Calculated properties

surface reaction RuO4_ads → RuO3_ads + O_ads on Ru(0001) with 7.9 × 10¹⁴ cm⁻² of preadsorbed CO, 1.02 nm² surface supercell
functional: harmonic transition-state theory on r²SCAN+rVV10//rev-vdW-DF2
remark: the same calculation in rev-vdW-DF2 missed its lab check on clean surfaces' barriers; a bond is so stretched that an adsorbate may be little more than its pieces; an adsorbed state may be short-lived; it may split as it lands; a ligand has nearly left the adsorbed molecule
log10 of the forward rate constant in s⁻¹ at 200 °C: 12.7
log10 of the forward rate constant in s⁻¹ at 300 °C: 12.7
log10 of the forward rate constant in s⁻¹ at 400 °C: 12.7